compound & space group & case & functional & remark & result \\
\hline
orthorhombic FeNi$_5$ (010) & Cmmm & 5.2 Å thick & HSE06 & doubtful & near-Fermi-level density of states (DOS, window half-width ≈ 0.2 eV) 0.279 states/eV per atom; spin polarisation near the Fermi level -25.38 % \\
trigonal Hf$_2$N (11$\bar{2}$0) & P$\bar{3}$m1 & 14.4 Å thick & optB86b-vdW & - & work function Φ 3.35 eV \\
tetragonal Ru$_4$CoAl$_5$ & P4/mmm & - & MACE-MPA-0 (machine-learned potential) & - & bulk modulus K 189 GPa \\
Ba4SiGe7 & R3 & - & MS0 & doubtful: it includes the strain energy of another functional's geometry & ΔE$_{mix}$ vs. P4332 BaSi$_2$ and P4332 BaGe$_2$ 9.89 meV per atom \\